DFT results

CoCN2 (P6_3/mmc, no. 194), neutral H at an interstitial site, 32-atom supercell, elemental reference states
functional: r2SCAN+rVV10
remark: doubtful: it includes the strain energy of another functional's geometry
defect formation enthalpy ΔH_f: -0.93 eV

Pb7SSe5Te (Cm, no. 8), neutral vacant Pb site (site 5 of 7), 42-atom supercell, elemental reference states
functional: hybrid DFT (HSE06)
remark: doubtful: it includes the strain energy of another functional's geometry
defect formation enthalpy ΔH_f: 2.52 eV

Ga6P2As3Sb (Pmm2, no. 25), neutral vacant P site, 24-atom supercell, elemental reference states
functional: r2SCAN+D3(BJ)
defect formation enthalpy ΔH_f: 3.54 eV

V6IrAu (Pm-3, no. 200), neutral vacant Au site, 32-atom supercell, elemental reference states
functional: DFT (PBEsol)
defect formation enthalpy ΔH_f: 3.63 eV

K2AgCoH6 (P-3m1, no. 164), neutral K self-interstitial, 30-atom supercell, elemental reference states
functional: DFT (PBEsol)
defect formation enthalpy ΔH_f: 1.23 eV

ordered In0.25Ga0.75As (Pm, no. 6), neutral vacant As site (site 3 of 4), 32-atom supercell, elemental reference states
functional: DFT (PBEsol)
defect formation enthalpy ΔH_f: 2.44 eV

Mn3Si (Pmmn, no. 59), neutral Mn antisite on the Si site, 32-atom supercell, Mn-rich conditions
functional: DFT (r2SCAN)
remark: doubtful: the cell may not be fully relaxed
defect formation enthalpy ΔH_f: 1.77 eV

ordered In0.25Ga0.75As0.75Sb0.25 (Pm, no. 6), neutral vacant As site (next to 3 Ga and 1 In), 32-atom supercell, elemental reference states
functional: rev-vdW-DF2
remark: doubtful: it includes the strain energy of another functional's geometry
defect formation enthalpy ΔH_f: 2.10 eV